DFT results

Formula, System, Functional, Remark, Result
Ti at the Σ7 (111) twist grain boundary in fcc Cu, one solute atom per 1.16 nm², RPBE, only its sign in r2SCAN was checked against measurements, "ΔW_sep per solute atom (Rice-Wang), as-cleaved solute site, negative for embrittlement 0.53 eV"
Mn impurity at the Σ9 (114)[1-10] symmetric tilt grain boundary in body-centered cubic Mo, 0.84 nm² per solute atom, r²SCAN, only its sign was checked against measurements, "free-surface minus interface segregation energy per solute atom (Rice-Wang, negative = embrittling), with the most stable site on either fracture surface -0.54 eV; change in work of separation per area, solute in the most favourable surface site on either side of the fracture -0.10 J/m2"